DFT results

1. HCN adsorbed on the Si-terminated (10-11) surface of hexagonal MoSi2: rev-vdW-DF2 (remark: this method missed its lab check on binding energies) adsorption Gibbs free energy ΔG_ads(T, p) at T = 200 °C and p = 10 Pa, harmonic approximation -0.76 eV, adsorption Gibbs free energy ΔG_ads(T, p) at T = 300 °C and p = 10 Pa, harmonic approximation -0.49 eV, adsorption Gibbs free energy ΔG_ads(T, p) at T = 400 °C and p = 10 Pa, harmonic approximation -0.22 eV
2. hydroxylated rutile SnO2(110) with terminal OH at 4.7 nm⁻² and bridging OH at 4.7 nm⁻², reaction (O)2Sn(NMe2)2* + H2O → (O)2Sn(NMe2)(OH)* + HNMe2 (co-reactant's ligand exchange; following O-H* + Sn(NMe2)4 → O-Sn(NMe2)3* + HNMe2 and then O-H* + O-Sn(NMe2)3* → (O)2Sn(NMe2)2* + HNMe2; the grafted Sn is bonded to two O of the surface), lateral cell area of 1.29 nm²: r²SCAN+rVV10 (remark: this method missed its lab check on barriers; a lower path may exist; sensitive to the slab's thickness; the starting fragment isn't quite the equation's) E_a from the adsorbed state 0.59 eV, transition-state energy relative to the separated reactants -0.29 eV, ΔE‡_rev (adsorbed products) 0.90 eV, overall reaction barrier, maximum energy rise from any state to a subsequent state, including product desorption 1.04 eV
3. complexation of aqueous [SnF3(OH)(H2O)2] by HF to form [SnF4(H2O)2] with loss of H2O: r²SCAN-D4/SMD//B3LYP-D4 with 12 explicit outer waters (remark: not checked against measurements, and ωB97M-V/SMD's mean absolute error on binding constants is 1.8 log units) log K_eq at 25 °C 2.4
4. In in hcp Ru at the symmetric tilt grain boundary with boundary plane (10-12) and rotation axis [1-210], 1 solute atom per 0.69 nm²: DFT (PBEsol) (remark: only its sign in r2SCAN was checked against measurements) Rice-Wang change in cleavage work per impurity atom (negative when embrittling), impurity at its minimum-energy site on either cleaved surface -2.26 eV